DFT results

rev-vdW-DF2 run on SnMoS₂Se₂ (#187), (0001)-plane biaxial strain: +3% finished: average volume per atom = 22 Å³/atom